According to DFT-HSE06, Ga on Hf's site next to Ta on Hf's site in HfZrO4 (Pc) (polar orthorhombic phase, Hf and Zr in alternate (001) planes, charge +1, spin 1/2, about C1 symmetry, nucleus: O with 2 Zr at 2.04 to 2.15 Å and 1 Hf at 2.14 Å, 2.83 Å from the atom with the most spin) (remark: a lower, rearranged state exists) has a local p-channel spin population (PAW-sphere projection) of 0.013 electrons.

According to DFT-HSE06, F on O's site next to In on Hf's site in monoclinic HfO2 (P21/c) (charge +1, spin 1/2, on the O site with 3 Hf at a mean 2.08 Å, about C1 symmetry, nucleus: O with 3 Hf at 2.04 to 2.16 Å, 2.69 Å from the atom with the most spin) has a local p-channel spin population (PAW-sphere projection) of 0.070 electrons.